CdGe2SiTe5 in P3m1, trigonal, Li_Cd center, 1 in every 4 substituted | rev-vdW-DF2 | substitution energy E_sub -0.64 eV